First-principles data

## monoclinic HfO2 in P2_1/c, No. 14, Si_Hf-Si_Hf complex, spin magnetic moments of 0 and 1 μB in charge states 0 and -1, respectively
HSE06 + one-dimensional multiphonon theory results
remark: one charge is never the lowest (negative U); one vibration describes it poorly; from an extrapolated curve; such values missed their lab check badly, and real capture can be far faster
direct NMP electron capture cross section, 300 K, charge state 0: 1.7e-23 cm²
direct NMP electron capture cross section, 450 K, charge state 0: 6.1e-21 cm²
electron capture coefficient C_n at 300 K by direct multiphonon capture, initial charge state 0: 1.6e-16 cm³/s
activation energy of the electron capture cross-section near 300 K, charge state 0: 0.44 eV

## bare rutile GeO2(110), ordered monolayer of the phosphonic acid C18H39O3P (R-PO(OH)2 → RPO3H* + H*, R = octadecyl, H* on a surface anion), areal density 3.74 nm⁻², 2-molecule supercell
optB88-vdW on rev-vdW-DF2 geometries results
remark: this kind of calculation missed its lab check; sensitive to the slab's thickness; such changes were mostly too negative; protons moved, so the layer isn't quite the equation's product
coating-induced vacuum level shift without band bending: -2.44 eV

## short-circuited Co(0001)/Pca2_1-ZrO2(111)/Co(0001) heterostructure, single-domain film of 6 cation planes, atomically sharp contacts to hcp cobalt strained to match it, polarization with respect to the cubic fluorite phase
r²SCAN+rVV10 results
remark: not checked against measurements; an electrode reconstructed
zero-field OOP polarization of the mid-film geometry (ref. cubic fluorite): 32.1 μC/cm²
mid-film electric displacement: 32.2 μC/cm²
mid-film ε_⊥ (vs. bulk clamped to the film's in-plane lattice): 0.0 %

## monolayer puckered GeSe (free-standing) containing Si_Ge
dielectric-dependent range-separated hybrid r²SCAN results
remark: an unsure charge correction; such values missed their lab check
(+/2+) level relative to the valence band maximum: -0.03 eV
(+/2+) level's depth below the conduction band minimum: 2.69 eV
Fermi-level position of the +2/+1 charge-state transition, with the vacuum level as zero: -5.55 eV
(2−/0) level relative to the valence band maximum: 2.20 eV
(2−/0) level's depth below the conduction band minimum: 0.45 eV
Fermi-level position of the 0/-2 charge-state transition, with the vacuum level as zero: -3.31 eV

## zircon-type HfSiO4, Si_Hf-B_Si complex, charge -2, spin 1/2, about Cs symmetry, nucleus: Si with 3 O at 1.75 to 1.80 Å, part of the defect and with the most spin
r²SCAN on HSE06 geometries results
remark: the isotropic part lacks core polarization
A_iso(²⁹Si): -2493 MHz
anisotropic ²⁹Si hyperfine constant b (A∥ = a + 2b): -49.9 MHz

## reaction Co(tmeda)Cl2(g) + H2O2(g) → Co(s) + tmeda(g) + O2(g) + 2 HCl(g), tmeda: tetramethylethylenediamine
r²SCAN+rVV10//rev-vdW-DF2 results
remark: this method missed its lab check, putting depositions too far uphill
ZPE-uncorrected reaction energy (electronic energies only): 2.82 eV
free energy of reaction, ΔG_r, at 200 °C and a partial pressure of 1 bar for each gas: 1.24 eV
free energy of reaction, ΔG_r, at 300 °C and a partial pressure of 1 bar for each gas: 0.97 eV
free energy of reaction, ΔG_r, at 400 °C and a partial pressure of 1 bar for each gas: 0.71 eV

## β-Si3N4(0001) slab carrying 6.0 OH and 6.0 NH per square nanometer, one impact of a neutral 25 eV Ar atom, incident along the normal, on a line that passes 1.51 Å from H 1.1 Å above the top and 0.44 Å from H 0.5 Å above the top, slab at 0 K, at the moment of the greatest force on the projectile
PBEsol on r²SCAN geometries results
remark: not checked against measurements; one trajectory, not a mean
potential energy V (zero for the slab at rest with the projectile far away): 9.22 eV

## wurtzite GaN (0001) slab model (space group P63mc, 6 cation layers, no substrate), 2×2 cell, adsorbates: OH⁻ (positive face) and H⁺ (negative face), coverage 1 per 35 Å² on each face
r²SCAN+rVV10 results
remark: not checked against measurements; without spin, though a triplet is lower in r2SCAN+rVV10; it may have no barrier to the lower form; only metastable
cation layer 1–2 spacing (numbering from the +P face): 2.602 angstrom
cation layer 2–3 spacing (numbering from the +P face): 2.586 angstrom
cation layer 3–4 spacing (numbering from the +P face): 2.580 angstrom
cation layer 4–5 spacing (numbering from the +P face): 2.585 angstrom
cation layer 5–6 spacing (numbering from the +P face): 2.599 angstrom